DLPNO-CCSD(T)/CBS//B3LYP-D4 plus ωB97M-V/SMD solvation gives In-As bond breaking by HBr(aq) in InAs modeled as an In(OH)2(H2O)-AsH2 cluster (route starting with metal binding of the new group, in 1 M pre-associated etchant with 3 extra explicit solvent waters) (remark: this method missed its lab check; in ωB97M-V/SMD it lies below a neighboring minimum, so is no barrier from that side; includes the metal's uptake of water; the metal may hold too few waters) a free energy of the third transition state (In-As bond breaking) with respect to the isolated reactants at 25 °C of -24.3 kJ mol⁻¹. r2SCAN-D4/SMD//B3LYP-D4 gives Si-O bond breaking by HF(aq) in SiO2 modeled as a SiF3-OSiH3 cluster (4 additional explicit water molecules, 1 M etchant, associative mechanism) (remark: this method missed its lab check; in ωB97M-V/SMD it lies below a neighboring minimum, so is no barrier from that side) a TS3 free energy referenced to the free reactants (H transfer, 25 °C) of -4.6 kJ mol⁻¹. ωB97M-V/C-PCM//B3LYP-D4 gives Ga–O bond cleavage in the Ga silicate cluster model [Ga(OH)3-OSi(OH)3]⁻ by HF2⁻ in aqueous solution (explicit solvation by 3 further H2O, 1 mol dm⁻³ etchant, mechanism in which the metal first coordinates the new ligand) (remark: this method missed its lab check; continuum solvation is poor at so high a charge; includes the metal's uptake of water; the metal may hold too few waters; forms with a further bridge, which can be much lower, were left out) a free energy of the third transition state (Ga-O bond breaking) with respect to the isolated reactants at 25 °C of 25.6 kJ mol⁻¹.